SrAlCmO4 (I4mm) by DFT (r2SCAN) => sizes of spin moments (with spin-orbit coupling, Cm) 6.27 μB
Ta$_{5}$W$_{4}$Fe (P4/mmm) by DFT (r2SCAN) => sizes of spin moments (with spin-orbit coupling, Fe) 1.75 μB
Ra2SrPaO6 (C2/m) by DFT (r2SCAN) => sizes of spin moments (with spin-orbit coupling, O) 0.10 μB, net spin moment (with spin-orbit coupling) 0.70 μB per formula unit
TlAgPuBr6 (P-31c) by r²SCAN+U => sizes of spin moments (with spin-orbit coupling, Pu) 3.86 μB, net spin moment (with spin-orbit coupling) 3.86 μB per formula unit